r2SCAN molecular dynamics predicts that one impact of a neutral 25 eV Ar atom on rearranged a-Si₃N₄ slab with NH₂ and NH species (incident along the normal, aimed at a point 0.1 Å from the middle of the widest gap between the top atoms, on a line that passes 1.87 Å from H 2.1 Å below the top and 0.54 Å from N 3.1 Å below the top, slab at 0 K, at the moment of the greatest force on the projectile) (remark: one trajectory, not a mean; a learned potential made the glass) has a force on the projectile of 21.5 eV/Å, a distance from the projectile to the nearest N atom of 1.72 Å and a depth of the projectile (below the host's highest atom, negative above it) of 1.84 Å.

PBEsol on HSE06 geometries predicts that an interstitial nickel atom in baddeleyite-type hafnium oxide (charge +3, spin 1/2, about C1 symmetry, nucleus: O with 1 Ni at 1.83 Å and 3 Hf at 2.18 to 2.22 Å, 1.83 Å from the atom with the most spin, the lower in isotropic coupling's size of 2 such) has an isotropic ¹⁷O hyperfine coupling a of -2.18 MHz, an axial ¹⁷O hyperfine coupling b (A∥ = a + 2b) of 2.47 MHz, a quadrupole coupling eQVzz/h of ¹⁷O of -5.65 MHz and a net spin on the atom (in its Voronoi cell) of 0.007 electrons.

r2SCAN meta-GGA predicts that a Zn atom (bonded to 4 O; 3.14 Å from the defect) at an O vacancy holding two H (charge 0; as two H on metals; the missing O was bonded to 2 In and 2 Zn; nearest metals Zn at 2.0 Å, In at 2.1 Å, In at 2.2 Å, Zn at 2.5 Å and Zn at 3.4 Å) in amorphous multicomponent oxide with In, Ga and Zn cations in a mole ratio of 2:1:1 (remark: such values missed their lab check; a learned potential made the glass) has a quadrupole coupling C_Q of ⁶⁷Zn of -15.5 MHz and a field-gradient asymmetry η of 0.18.

r2SCAN meta-GGA predicts that an O atom (bonded to 2 In, 1 Ga and 1 Zn; 3.23 Å from the defect) at interstitial H (charge -1; as a hydroxyl; nearest metals Ga at 2.3 Å, In at 2.6 Å, In at 2.7 Å, Ga at 2.7 Å and In at 2.9 Å) in amorphous In-Ga-Zn oxide (In:Ga:Zn = 2:2:1) (remark: not checked against measurements; a learned potential made the glass; the structure isn't a minimum in HSE06; metals trap two of the electrons, and in HSE06 such forms are almost never as stable as charge +1; without the cell's charged background, about 0.2 eV higher per unit of positive charge; with the core hole its sign may differ) has an initial-state O 1s binding-energy shift (relative to its element's mean in the defect-free film) of -0.43 eV and an initial-state O 1s binding-energy shift (relative to the same atom without the defect) of -0.20 eV.

LAK with a full core hole on r2SCAN geometries predicts that an O atom (neighbours In at 2.08 Å (which has 6 O), In at 2.18 Å (6 O), In at 2.26 Å (6 O), In at 2.63 Å (5 O); 2.6 Å from the defect) at an O vacancy (charge 0; the missing O was bonded to 2 In and 1 Zn; nearest metals In at 1.7 Å, In at 1.9 Å, Zn at 2.1 Å, In at 3.4 Å and In at 3.5 Å) in amorphous multicomponent oxide with In, Ga and Zn cations in a mole ratio of 10:1:1 (remark: such values missed their lab check; a learned potential made the glass; it may ionize in a larger cell) has a shift of the onset of the O K-edge absorption (relative to the same atom without the defect) of -0.18 eV and a shift of the centroid of the O K-edge absorption (relative to the same atom without the defect) of -0.08 eV.

rev-vdW-DF2//r2SCAN+rVV10 gives the etch reaction Co(s) + 2 Hacac(g) → Co(acac)2(g) + H2(g) of bulk cobalt [P63/mmc] (remark: only r2SCAN+rVV10 has a lab check's verdict; another spin state is close in energy) an overall reaction energy per atom removed of 1.15 eV.

r2SCAN ΔSCF on r2SCAN+rVV10 geometries gives a surface O atom (bonded to H and Si, and to Zn of the adsorbate; 0.1 Å below the adsorbate-free surface's top heavy atom) beside the adsorbed product of the step Zn-O-H* + Hf(NMe2)4 → Zn-O-Hf(NMe2)3* + HNMe2 (earlier: ZnMe2 binds at O-H and loses Me as CH4, then H2O replaces the grafted group's Me with OH, releasing CH4) on low-cristobalite SiO₂ (101) facet terminated by single silanols at 4.9/nm² (areal coverage of 0.61 per square nanometer) (remark: its lab check passed, but had no case like this; the product may have lower forms) a core-level O 1s binding energy (from the vacuum level of the adsorbate-free surface, calibrated to one measured line) of 539.21 eV, a core-level O 1s binding-energy shift (relative to the substrate's own line) of 1.24 eV, an initial-state part of the O 1s shift (relative to the substrate's own line) of 1.19 eV and a final-state (screening) part of the O 1s shift (relative to the substrate's own line) of 0.05 eV.

one-shot HSE06 on r2SCAN+rVV10 orbitals and geometries gives free-standing TiO₂ in the rutile structure (P42/mnm, (100) slab, thickness = 6 cation layers) (5 adsorbed H₂O per face in a 2×2 cell (54 Å²)) (remark: this method missed its lab check; some molecules are loosely bound and turn easily; sensitive to the arrangement of H; the k-mesh can miss a band edge) an ionisation energy (from the bulk band edge, mean of both faces) of 7.00 eV.

r2SCAN meta-GGA gives a carbon dangling bond with three silicon back bonds near the interface between SiO₂ and the polar surfaces of 4H-SiC (0.9 Å inside 4H-SiC from interface 2, SiO₂/4H-SiC on the (0001̄) C face) (remark: one site in one model; shallow levels aren't counted) a stable charge with the Fermi level at the VBM of 4H-SiC of 0.00 e and a stable charge with the Fermi level at the CBM of 4H-SiC of -1 e.

RPA@PBEsol//r2SCAN+rVV10 predicts that the reaction 1/2 Cl2(g) → Cl(surface) on Cl-saturated Si(111) (one Cl bonded to each top Si atom) after 10.4 Cl per nm² has been adsorbed (lateral cell area of 1.15 nm²) (remark: r2SCAN+rVV10 missed its lab check on metals; a rebuilt layer, which a real surface needn't reach) has a mean reaction energy (from zero up to this coverage) of -1.36 eV.

LAK predicts that LaNi2Sn2 [I4/mmm] (r2SCAN structure) has a mean Fermi velocity of 5.39 ×10⁵ m/s.

PBEsol on r2SCAN+rVV10 geometries gives anatase TiO₂:Ce (1 Ce_Ti per 8 f.u.) (stress-free, space group Cmm2, the ideal anatase cell's axes a ≤ b) (remark: this method missed its lab check; functionals give different space groups) an optical permittivity along a of 6.78, an optical permittivity along b of 6.52 and an optical permittivity along c of 6.11.

HSE06 hybrid DFT gives DB_Si (Ge2O back-bond configuration) near the Si₀.₇₅Ge₀.₂₅(001)/SiO₂/HfO₂ interface (Si₀.₇₅Ge₀.₂₅ at the in-plane lattice constant of Si) (0.4 Å into the Si0.75Ge0.25 from interface 4, the lower (001) face of Si0.75Ge0.25 against SiO2, total charge +1, reaction: Si-H + H on an anion → bare Si + H2) (remark: one path at one site in one model; this method missed its lab check) a reverse barrier of 0.58 eV.

r2SCAN+rVV10 gives Gd-doped polar orthorhombic ZrO₂ (Pca2₁) with Gd on 12.5% of cation sites and charge-compensating vacancies on 3.12% of O sites (σ = 0, single SQS configuration, Zr₂₈Gd₄O₆₂) (remark: a more distorted form of the stress-free polar phase is lower) an effective coordination number of Gd of 6.9, a mean bond length of Gd of 2.330 Å, an effective coordination number of Zr of 6.5, a mean bond length of Zr of 2.137 Å, an effective coordination number of O of 3.3 and a mean bond length of O of 2.150 Å.

RPBE predicts that Mg at the Σ5 (210)[001] symmetric tilt grain boundary in fcc Rh (1.24 solute atoms per nm²) (remark: the same calculation in r2SCAN missed its lab check) has a segregation energy from its most stable site in bulk Rh (negative if bound) (most stable site) of -0.47 eV.

r2SCAN meta-GGA gives an In atom (bonded to 6 O; 3.25 Å from the defect) at interstitial H (charge -1; as a hydroxyl; nearest metals Ga at 2.4 Å, Ga at 2.5 Å, Ga at 2.5 Å, Ga at 2.7 Å and In at 3.3 Å) in amorphous multicomponent oxide with In, Ga and Zn cations in a mole ratio of 1:3:2 (remark: not checked against measurements; a learned potential made the glass; it may ionize in a larger cell; metals trap two of the electrons, and in HSE06 such forms are almost never as stable as charge +1; without the cell's charged background, about 0.2 eV higher per unit of positive charge; with the core hole its sign may differ) an initial-state In 1s binding-energy shift (relative to its element's mean in the defect-free film) of 0.21 eV and an initial-state In 1s binding-energy shift (relative to the same atom without the defect) of 0.01 eV.

r2SCAN meta-GGA gives an O atom (bonded to 3 Ga; 3.58 Å from the defect) at an O vacancy (charge +2; the missing O was bonded to 3 Ga; nearest metals Ga at 1.7 Å, Ga at 2.0 Å, Ga at 2.0 Å, Ga at 3.0 Å and Ga at 3.5 Å) in amorphous Ga₂O₃ (remark: such values missed their lab check; a learned potential made the glass; includes a lasting rearrangement of the glass) a quadrupole coupling C_Q of ¹⁷O of 4.38 MHz and a field-gradient asymmetry η of 0.27.

transition-state theory on ωB97M-V//PBE0-D3(BJ) gives the gas-phase reaction Sn(OiPr)2 → SnH(OiPr) + Me2CO (remark: not checked against measurements; the saddle lies below the separated products) a log10 of the high-pressure rate constant in s⁻¹ (200 °C) of 0.8, a log10 of the high-pressure rate constant in s⁻¹ (300 °C) of 3.0 and a log10 of the high-pressure rate constant in s⁻¹ (400 °C) of 4.6.

r2SCAN meta-GGA gives iridium [Fm3̄m] (under [100] uniaxial tensile stress) (remark: not checked against measurements; approximate; only a few wavevectors were tested) a true stress at the first instability (by a soft phonon) of 41.2 GPa and an engineering tensile strain at the first instability of 10.9 %.

B3LYP-D4/C-PCM predicts that the first transition state in the aqueous cleavage of the Si-O bond of Si(CH3)3-OSi(OH)3 (a cluster model of a silylated oxide or low-k film) by F⁻ (3 further explicit waters, etchant at 1 mol/L, associative path; at this point: Si-F forms) has a Si-O distance (bond to the leaving group) of 1.783 Å, a magnitude of the imaginary frequency of 106 cm-1, a Si-F distance (forming bond) of 2.186 Å and an angle between the forming bond and the bond to the leaving group of 172 degrees.

scalar-relativistic Hartree-Fock gives an isolated neutral Sc–W atom pair (lowest state found, referenced to the free atoms) (remark: not checked against measurements; lacks spin-orbit coupling, which matters here) an interaction energy (1.6 Å apart) of 10.79 eV, an interaction energy (1.8 Å apart) of 5.548 eV and an interaction energy (2 Å apart) of 3.447 eV.

optB88-vdW//rev-vdW-DF2 gives the surface reaction SiCl₂SiCl₃(a) → SiCl₃(a) + SiCl₂(a) over Si-terminated PtSi(011) (axes b < a < c) (remark: the same calculation in rev-vdW-DF2 missed its lab check; the saddle is mainly another motion than the bond's breaking; further bonds break past the saddle) an activation barrier from the adsorbed reactant of 0.76 eV.

r2SCAN meta-GGA gives an ordered alloy formed by replacing 1 out of every 4 Al atoms with Y in aluminum nitride [P6₃mc] (hexagonal wurtzite, P3m1-symmetric Al₃YN₄ cell with no net charge, containing pure Y (0001) atomic layers, stretched along [0001], free of lateral and shear stress) a transverse strain (perpendicular to the load and to [2-1-10], at 1% tensile strain) of -0.3 %, a transverse strain (perpendicular to the load and to [2-1-10], at 2.5% tensile strain) of -0.6 %, a transverse strain (perpendicular to the load and to [2-1-10], at 5% tensile strain) of -1.1 %, a transverse strain (perpendicular to the load and to [2-1-10], at 7.5% tensile strain) of -1.4 %, a transverse strain (perpendicular to the load and to [2-1-10], at 10% tensile strain) of -1.7 % and a transverse strain (perpendicular to the load and to [2-1-10], at 12.5% tensile strain) of -1.9 %.

CCSD(T)//ωB97X-D3(BJ) gives electron ionization of gaseous Hf(SiH₃)₄ with neutral loss of Hf(SiH₃)₃ to leave SiH₃⁺ and 2 free electrons (remark: not checked against measurements) a thermochemical threshold energy at 0 K of 10.71 eV.

RPBE//rev-vdW-DF2 gives CH₃NCH₂* → CH₃NCH* + H* on the Ni/Si-terminated NiSi(010) surface (lattice parameters b < a < c) (remark: not checked against measurements) a reaction energy (each species adsorbed separately) of 0.21 eV.

ωB97M-V//r2SCAN+rVV10 predicts that acetylacetone (enol) adsorbed on 4H-SiC(0001), with one OH on each top Si atom (associative (non-dissociative) adsorption at 1.02 nm⁻²) (remark: not checked against measurements; an idealized termination) has an adsorption energy (negative if bound) of -0.69 eV.

r2SCAN meta-GGA gives a Ga atom (bonded to 4 O; 3.50 Å from the defect) at an O vacancy holding one H (charge -1; as H on metal; the missing O was bonded to 1 In and 2 Ga; nearest metals Ga at 1.9 Å, Ga at 2.1 Å, In at 2.2 Å, In at 3.5 Å and Ga at 3.7 Å) in amorphous In-Ga oxide (In:Ga = 1:1) (remark: such values missed their lab check; a learned potential made the glass; metals trap two of the electrons, and in HSE06 such forms are almost never as stable as charge +1) a quadrupole coupling C_Q of ⁷¹Ga of 24.2 MHz and a field-gradient asymmetry η of 0.59.

r2SCAN-D4//ωB97X-D3(BJ) predicts that the gas-phase dissociative ionization e⁻ + SiCl3(StBu) → SiCl2(StBu) + Cl⁺ + 2 e⁻ (remark: not checked against measurements) has a thermochemical threshold energy at 0 K of 17.49 eV.

r2SCAN-D4//ωB97X-D3(BJ) gives the gas-phase ion-pair formation e⁻ + Ge(vinyl)2 → Ge(vinyl)⁺ + C2H3⁻ + e⁻ (remark: not checked against measurements) a thermochemical threshold energy at 0 K of 9.50 eV.

HSE06-D3(BJ)//r2SCAN+rVV10 predicts that the reaction Zr* + F* + Si(CH3)3(OCH3)(g) → Zr(OCH3)* + SiF(CH3)3(g) at a top Zr atom (originally bonded to already come out onto the surface, 6.4 Å from its site, and has 6 F) on fluorine-terminated m-ZrO₂(1̄11) with a F surface density of 18.0 nm⁻² (restructured surface, 1.33 nm² supercell) (remark: not checked against measurements; includes a rearrangement of the surface; the surface has many rebuilt forms, and lower ones may exist; the surface is metastable, as it has a lower form) has a reaction energy of the ligand's uptake of -0.21 eV.

HSE06 on r2SCAN geometries gives an O atom (bonded to 2 Ga and 1 Zn; 3.56 Å from the defect) at interstitial H (charge -1; as a hydroxyl; nearest metals Ga at 2.4 Å, Zn at 2.7 Å, In at 2.7 Å, In at 2.9 Å and Ga at 2.9 Å) in a-InGaZnO₄ (low density, 4.75 g/cc) (remark: such values missed their lab check; a learned potential made the glass; it may ionize in a larger cell; metals trap two of the electrons, and in HSE06 such forms are almost never as stable as charge +1) a quadrupole coupling C_Q of ¹⁷O of 6.00 MHz.

transition-state theory on r2SCAN+rVV10 predicts that the reaction Hf(NMe2)4 → C8H23HfN4* + H* (by C-H scission; Hf(NMe2)4 = tetrakis(dimethylamido)hafnium) at a full inhibitor layer of butanal (bound by butanal → C4H7O* + ½ H2; 4.0 per nm²), less one molecule per cell, on bare W(110) (1.48 nm² cell, gas at 10 Pa) (remark: not checked against measurements; with estimated vibrations) has a Arrhenius activation energy of the reaction from the adsorbed state (250 °C) of 0.53 eV, a log10 of the prefactor of the reaction from the adsorbed state in s⁻¹ (250 °C) of 8.5, a log10 of the rate constant of the reaction from the adsorbed state in s⁻¹ (250 °C) of 3.4, a log10 of the reverse rate constant in s⁻¹ (250 °C) of 3.0 and a log10 of the reaction probability per collision (250 °C) of -5.4.